Simulation summary

At the HSE06 + one-dimensional multiphonon theory level, the point defect V(Si) in β-SiC (μ_tot(q = 0) = 2 μB, μ_tot(q = -1) = 3 μB, q = 0 in a metastable atomic configuration) (remark: may be a broken-symmetry spin state; other routes probably dominate; depends on where the coupling is taken; such values missed their lab check badly, and real capture can be far faster) shows an electron trapping cross-section at 300 K, direct multiphonon mechanism, trap charge 0 before capture of 2e-20 cm², an electron trapping cross-section at 150 K, direct multiphonon mechanism, trap charge 0 before capture of 1.9e-20 cm², an electron trapping cross-section at 450 K, direct multiphonon mechanism, trap charge 0 before capture of 2.9e-20 cm², a C_n (300 K, direct multiphonon capture, defect charge q = 0 before capture) of 4.1e-13 cm³/s and an activation energy of the electron capture cross-section near 300 K, charge state 0 of 0.01 eV. According to r2SCAN + one-dimensional multiphonon theory with HSE06 coupling, the point defect W(Hf) in monoclinic HfO2 (M_tot = 1 μ_B at q = +1, M_tot = 2 μ_B at q = 0) (remark: the host also self-traps holes; from an extrapolated curve; other routes probably dominate; such values missed their lab check badly, and real capture can be far faster) has a direct MPE hole capture cross section at 300 K (initial charge 0) of 5.7e-24 cm².